Compound, Theory, Remark, Result
one Cs atom on free-standing graphene with a divacancy, r2SCAN+rVV10, not checked against measurements, cross-layer diffusion barrier starting at the landing site 8.05 eV
"Na/1T-ZrS2 monolayer with one upper-face S monovacancy (one Na atom, no substrate)", rev-vdW-DF2 on r2SCAN+rVV10 geometries, not checked against measurements; a trap on the path costs more to leave, "out-of-plane diffusion barrier across the sheet from the top side, from the landing site 2.69 eV; penetration barrier from below, relative to the landing site 3.01 eV"
"single Cr atom on S-deficient freestanding monolayer 1H-TaS2, one S atom removed from the top surface", RPBE on rev-vdW-DF2 geometries, not checked against measurements; a trap on the path costs more to leave; assumes that the spin changes freely, "out-of-plane diffusion barrier across the sheet from the top side, from the landing site 2.00 eV; penetration barrier from below, relative to the landing site 2.24 eV"
one K atom on suspended graphene containing a single C vacancy, rev-vdW-DF2 on r2SCAN+rVV10 geometries, not checked against measurements, cross-layer diffusion barrier starting at the landing site 8.59 eV
one Al atom on free-standing monolayer 1H-MoS2 with a vacancy of one Mo and three of its S neighbours (cut from the upper face), rev-vdW-DF2 on r2SCAN+rVV10 geometries, not checked against measurements; the top is a crossing of two electronic states; leaving the opening costs more; this method shows no barrier at that structure, "penetration barrier from below, relative to the landing site -0.04 eV"
one Zn atom on suspended graphene containing a single C vacancy, rev-vdW-DF2 on r2SCAN+rVV10 geometries, not checked against measurements, cross-layer diffusion barrier starting at the landing site 1.83 eV
one Li atom on a free-standing 1H-MoSe2 sheet with an O impurity on one Se site of the upper surface, RPBE on r2SCAN+rVV10 geometries, not checked against measurements, "out-of-plane diffusion barrier across the sheet from the top side, from the landing site 3.70 eV; penetration barrier from below, relative to the landing site 3.21 eV"
single Co adatom on a free-standing pristine 1H-WSe2 monolayer, r2SCAN+rVV10, not checked against measurements, cross-layer diffusion barrier starting at the landing site 0.96 eV
single V atom on freestanding 1T-HfSe2 monolayer with two Se vacancies at nearest sites on opposite faces, r2SCAN+rVV10, not checked against measurements; the top is a crossing of two electronic states; the empty opening is metastable; assumes that the spin changes freely, cross-layer diffusion barrier starting at the landing site 1.13 eV; barrier to cross the sheet from its most stable binding site 1.33 eV
isolated Ru atom on suspended pristine single-layer h-BN, RPBE on r2SCAN+rVV10 geometries, not checked against measurements; the top is a crossing of two electronic states, cross-layer diffusion barrier starting at the landing site 4.82 eV
"Sc adatom on freestanding h-BN monolayer with a one-ring, six-atom pore, 6 rim atoms each bonded to one H", HSE06+rVV10 on r2SCAN+rVV10 geometries, not checked against measurements, cross-layer diffusion barrier starting at the landing site 0.69 eV
single Sb adatom on a free-standing pristine 1H-WSe2 monolayer, r2SCAN+rVV10, not checked against measurements; assumes that the spin changes freely, cross-layer diffusion barrier starting at the landing site 5.52 eV
one Sb adatom on free-standing monolayer h-BN with a tetravacancy (one N and its three neighbours removed) with O substituted at all 6 rim sites, RPBE on r2SCAN+rVV10 geometries, not checked against measurements; assumes that the spin changes freely, cross-layer diffusion barrier starting at the landing site 2.84 eV
one Ni atom on substrate-free graphene with a complex of one C vacancy and 3 N substitutionals on its rim sites, rev-vdW-DF2 on r2SCAN+rVV10 geometries, not checked against measurements; leaving the opening costs more, cross-layer diffusion barrier starting at the landing site 0.99 eV
one Cr atom on free-standing monolayer h-BN with a single B vacancy, RPBE on r2SCAN+rVV10 geometries, not checked against measurements; leaving the opening costs more, cross-layer diffusion barrier starting at the landing site 1.45 eV
single Li atom on freestanding monolayer h-BN with one N vacancy, r2SCAN+rVV10, not checked against measurements, "out-of-plane diffusion barrier across the sheet from the top side, from the landing site 2.97 eV; penetration barrier from below, relative to the landing site 2.97 eV"
single Li atom on freestanding 1T-TiS2 monolayer with two S vacancies at nearest sites on opposite faces, HSE06+rVV10 on r2SCAN+rVV10 geometries, not checked against measurements; the empty opening is metastable; assumes that the spin changes freely, cross-layer diffusion barrier starting at the landing site 1.51 eV
"single Ir atom on free-standing monolayer 1H-MoS2 with a V_MoS3 vacancy complex (one Mo and three neighbouring S, cut from the upper face)", RPBE on r2SCAN+rVV10 geometries, not checked against measurements; the top is a crossing of two electronic states; leaving the opening costs more, "out-of-plane diffusion barrier across the sheet from the top side, from the landing site 0.00 eV; penetration barrier from below, relative to the landing site 0.05 eV"
"one Ru atom on free-standing monolayer 1H-MoS2 with two S vacancies, one in each face and as close as they can be, at 6% biaxial tension", r2SCAN+rVV10, not checked against measurements; assumes that the spin changes freely; leaving the opening costs more, cross-layer diffusion barrier starting at the landing site 0.49 eV; barrier to cross the sheet from its most stable binding site 0.57 eV
one Fe atom on a free-standing 1H-WS2 sheet with an O impurity on one S site of the upper surface, r2SCAN+rVV10, not checked against measurements; assumes that the spin changes freely, "out-of-plane diffusion barrier across the sheet from the top side, from the landing site 3.21 eV; penetration barrier from below, relative to the landing site 3.30 eV"
one Re atom on a free-standing pristine HfSe2 monolayer with the octahedral 1T structure, HSE06+rVV10 on r2SCAN+rVV10 geometries, not checked against measurements, cross-layer diffusion barrier starting at the landing site 1.40 eV
isolated Pb atom on suspended pristine single-layer h-BN, r2SCAN+rVV10, not checked against measurements; assumes that the spin changes freely, cross-layer diffusion barrier starting at the landing site 10.75 eV
single Au atom on freestanding 1H-phase MoS2 monolayer with two S vacancies on opposite faces at nearest sites, RPBE on r2SCAN+rVV10 geometries, not checked against measurements, cross-layer diffusion barrier starting at the landing site 3.73 eV
one Pd atom on free-standing pristine monolayer h-BN, RPBE on r2SCAN+rVV10 geometries, not checked against measurements, cross-layer diffusion barrier starting at the landing site 6.47 eV
one Nb atom on free-standing graphene with a divacancy, r2SCAN+rVV10, not checked against measurements; leaving the opening costs more, cross-layer diffusion barrier starting at the landing site 2.27 eV
"Ag/1T-ZrS2 monolayer with one upper-face S monovacancy (one Ag atom, no substrate)", RPBE on r2SCAN+rVV10 geometries, not checked against measurements, "out-of-plane diffusion barrier across the sheet from the top side, from the landing site 2.97 eV; penetration barrier from below, relative to the landing site 1.87 eV"
"one Rh atom on free-standing graphene with a single C vacancy, at 6% biaxial tension", HSE06+rVV10 on r2SCAN+rVV10 geometries, not checked against measurements; leaving the opening costs more, cross-layer diffusion barrier starting at the landing site 1.52 eV
one rhodium atom on free-standing monolayer 1H-MoS2 with one molybdenum vacancy, rev-vdW-DF2 on r2SCAN+rVV10 geometries, not checked against measurements; a trap on the path costs more to leave; assumes that the spin changes freely; leaving the opening costs more, cross-layer diffusion barrier starting at the landing site 0.07 eV
"Ni/1T-ZrS2 monolayer with one upper-face S monovacancy (one Ni atom, no substrate)", rev-vdW-DF2 on r2SCAN+rVV10 geometries, not checked against measurements, "out-of-plane diffusion barrier across the sheet from the top side, from the landing site 1.27 eV; penetration barrier from below, relative to the landing site 1.92 eV"
one iridium atom on free-standing monolayer 1H-WS2 with one tungsten vacancy, rev-vdW-DF2 on r2SCAN+rVV10 geometries, not checked against measurements; a lower path may be missing; leaving the opening costs more, cross-layer diffusion barrier starting at the landing site 0.27 eV
one Ta atom on free-standing pristine monolayer 1T-PtSe2, HSE06+rVV10 on r2SCAN+rVV10 geometries, not checked against measurements, cross-layer diffusion barrier starting at the landing site 1.35 eV
one sodium atom on free-standing graphene with a double vacancy whose 4 edge atoms are replaced by oxygen, RPBE on r2SCAN+rVV10 geometries, not checked against measurements, cross-layer diffusion barrier starting at the landing site 1.10 eV